At the TASK level, a Ga-site vacancy close to the Al$_{2}$SiO$_{5}$/GaN(0001) interface (1.5 Å deep in GaN from interface 2, the N-polar (000-1) face of GaN in contact with Al$_{2}$SiO$_{5}$, 4-fold N coordinated) (remark: one site in one model; the same calculation in HSE06 missed its lab check) shows an effective correlation energy U (charge -1) of 0.64 eV. At the DFT-r2SCAN level, near-interface oxygen vacancy in a-La$_{2}$O$_{3}$/a-SiO$_{2}$ (d = 6.1 Å from interface 1 into a-La$_{2}$O$_{3}$, local coordination 4 × La) (remark: one site in one model; a lower electronic state wasn't relaxed; includes a wider rearrangement of the stack; not converged with the cell's size; the same calculation in HSE06 missed its lab check) shows an effective correlation energy U (charge 0) of -0.01 eV. At the DFT-HSE06 level, interstitial silver near the interface between amorphous Al$_{2}$O$_{3}$ and the underlying amorphous InGaZn$_{4}$O$_{7}$ (interface 1, 0.1 Å into a-InGaZn$_{4}$O$_{7}$, charge +3: bonded to 4 O, charge +1: bonded to 4 O + 1 Zn) (remark: one site in one model; includes a wider rearrangement of the stack; the defect moves or rebonds away from this site; not converged with the cell's size; its depth differs with its charge) shows an effective correlation energy U (charge +2) of 0.36 eV. According to DFT-r2SCAN, Zn on Al's site near the interface of amorphous Al2O3 on amorphous InGa3Zn2O8 (0.2 Å into the amorphous Al2O3 from interface 2, at a site bonded to 4 O) (remark: one site in one model; involves a charge at which the stack's own anions bond to each other; the same calculation in HSE06 missed its lab check) has an effective correlation energy U (charge 0) of 0.29 eV. At the HISS level, tungsten substituting for indium near the interface of amorphous HfO$_{2}$ on amorphous In$_{3}$GaZn$_{2}$O$_{8}$ (d = 0.7 Å from interface 2 into a-In$_{3}$GaZn$_{2}$O$_{8}$, local coordination 6 × O) (remark: one site in one model; includes a wider rearrangement of the stack; not converged with the cell's size) shows an effective correlation energy U (charge +2) of -0.86 eV. According to DFT-HSE06, nitrogen substituting for oxygen near the interface of amorphous HfO$_{2}$ on amorphous InGa$_{3}$Zn$_{2}$O$_{8}$ (d = 5.5 Å from interface 1 into a-HfO$_{2}$, local coordination 4 × Hf) (remark: one site in one model; includes a wider rearrangement of the stack; this method missed its lab check) has an effective correlation energy U (charge +2) of 0.90 eV, an effective correlation energy U (charge +1) of -0.51 eV and an effective correlation energy U (charge 0) of -0.04 eV. According to HISS, a near-interface V_C at Al$_{2}$O$_{3}$/4H-SiC(0001) (within the 4H-SiC layer, 1.4 Å from its Si-polar (0001) face adjoining Al$_{2}$O$_{3}$ at interface 1, site bonded to 4 Si) (remark: one site in one model; the same calculation in HSE06 missed its lab check) has an effective correlation energy U (charge -1) of -0.49 eV. At the HISS level, interstitial O near the interface of SiO2 on 4H-SiC(11-20) (0.8 Å into the amorphous SiO2 from interface 1, bonded to 2 Si at charge +1, bonded to 2 Si at charge -2) (remark: one site in one model; its rebonding leaves an atom further out short of a bond; the defect moves or rebonds away from this site; not converged with the cell's size; its depth differs with its charge; the same calculation in HSE06 missed its lab check) shows an effective correlation energy U (charge -1) of 1.28 eV. According to TASK, interstitial oxygen near the interface between amorphous Al$_{2}$O$_{3}$ and the underlying amorphous SiO$_{2}$ (0.3 Å into the amorphous SiO2 from interface 2, bonded to 1 Al + 1 O + 1 Si at charge 0, bonded to 3 Al at charge -2) (remark: one site in one model; its depth differs with its charge; the same calculation in HSE06 missed its lab check) has an effective correlation energy U (charge -1) of -0.28 eV. At the DFT-HSE06 level, near-interface H interstitial in SiO$_{2}$/Si(001) (d = 0.4 Å from interface 1 into a-SiO$_{2}$, bonding: 1 O (q = +1), 1 Si (q = -1)) (remark: one site in one model; its rebonding leaves an atom further out short of a bond; this method missed its lab check) shows an effective correlation energy U (charge 0) of -0.24 eV. According to HISS, Mg on Hf's site near the interface of monoclinic HfO2(001) on amorphous SiO2 (depth 1.2 Å into m-HfO$_{2}$ measured from interface 2, 7 O neighbours) (remark: one site in one model; involves a charge at which the stack's own anions bond to each other; the same calculation in HSE06 missed its lab check) has an effective correlation energy U (charge +1) of -0.28 eV, an effective correlation energy U (charge 0) of 0.48 eV and an effective correlation energy U (charge -1) of 0.08 eV. According to DFT-HSE06, V_As near the In$_{0.5}$Al$_{0.5}$As/In$_{0.5}$Ga$_{0.5}$As(001) interface, with the In$_{0.5}$Al$_{0.5}$As pseudomorphic (d$_{int}$ = 9.5 Å in In$_{0.5}$Ga$_{0.5}$As (interface #2), 1NN shell: 2 Ga, 2 In) (remark: one site in one model; the defect moves or rebonds away from this site; not converged with the cell's size; this method missed its lab check) has an effective correlation energy U (charge -2) of -0.18 eV. According to TASK, a Si vacancy near the SiO$_{2}$/Si$_{0.5}$Ge$_{0.5}$(001) interface (Si$_{0.5}$Ge$_{0.5}$ strained to Si) (d$_{int}$ = 7.9 Å in Si$_{0.5}$Ge$_{0.5}$ (interface #1), 1NN shell: 2 Ge, 2 Si) (remark: one site in one model; the same calculation in HSE06 missed its lab check) has an effective correlation energy U (charge -1) of 0.21 eV. According to HISS, Ga vacancy near the pseudomorphic Al$_{0.25}$Ga$_{0.75}$N/GaN(0001) interface (6.1 Å deep in Al$_{0.25}$Ga$_{0.75}$N, from interface 2 (N-polar (000-1) GaN against Al$_{0.25}$Ga$_{0.75}$N), 4-fold N coordinated) (remark: one site in one model; a broken-symmetry spin state; the same calculation in HSE06 missed its lab check) has an effective correlation energy U (charge 0) of 0.26 eV.